DFT results

When the reaction (O)2BCl* + H2O → (O)2B(OH)* + HCl (co-reactant's ligand exchange; following O-H* + BCl3 → O-BCl2* + HCl and then O-H* + O-BCl2* → (O)2BCl* + HCl; the grafted B is bonded to two O of the surface) on OH-covered a-SiO₂ with 4.1 OH sites per nm² (1.45 nm² supercell) is calculated with HSE06-D3(BJ)//r2SCAN+rVV10 with a ωB97M-V cluster correction (remark: not checked against measurements; one patch of a glass that a learned potential made), the adsorption energy prior to reaction (negative values indicate binding) is -0.42 eV, the reaction energy from separated reactants to separated products is -0.42 eV, the reaction energy ΔEr before product desorption, referenced to the separated reactants is -0.70 eV and the gaseous product desorption energy is 0.28 eV.